Computed values

Within PBE, Co₄NiSi₁₀ [I4/m, no. 87] (ε_biax = -1.5% in the (001) plane) is found to have a theoretical E_gap of 0.00 eV.

CaCu₂Ge₂ [I4/mmm, no. 139] (at the lattice parameters of CaCu₂Si₂) was studied in r2SCAN, where its density of states within about 0.2 eV of the Fermi energy equals 0.270 states/eV per atom.